| compound | space group | system | method | remark | net spin moment of the cell [μB] | largest spin moment on one atom [μB] |
|---|---|---|---|---|---|---|
| Mn2CoAl | F-43m | Cd substituting for Mn (next to 4 Co and 4 Mn), 1 in 16 | r2SCANh | doubtful: the run may have ended in a false, metastable or unconverged electronic or spin state | 59 | 3.680 |
| In3GaP3As | Amm2, orthorhombic | Ti at the Ga position, 1-in-4 replacement | DFT-LDA | doubtful: the moment doesn't fit the electron count, so bands are partly filled on this k-mesh | 0.889 | 0.874 |
| 3R beta-CuCNS | - | Mn at the Cu position, 1-in-8 replacement | DFT-LDA | - | 4 | 3.486 |
| palmierite-type strontium orthovanadate | - | Ce at the vanadium position, 1-in-4 replacement | GGA-PBEsol | doubtful | 0.125 | 0.029 |
| Pd2In3 | P-3m1, trigonal | Mn at the Pd position, 1-in-12 replacement | HSE06 hybrid DFT | - | 4.297 | 4.420 |
| BaSnF6 (barium hexafluorostannate) | Fm-3m, cubic | neutral vacant F site, supercell size: 32 atoms | GGA-PBEsol | - | 1 | 0.110 |
| Ruddlesden-Popper Ba2ZrO4 | - | Rh at the Zr position, 1-in-5 replacement | GGA-PBEsol | - | 1 | 0.463 |
| CsIF6 (cesium hexafluoroiodate(V)) | R-3, rhombohedral | O at the F position, 1-in-18 replacement | GGA-PBEsol | - | 1 | 0.209 |